Calculations on Cd5Se3Te2 (I-4m2) with PBEsol yield a volume of 30.4 Å³/atom. Calculations on Nb2MoSiGe (Pmc21) with AM05 yield a volume of 15.4 Å³/atom.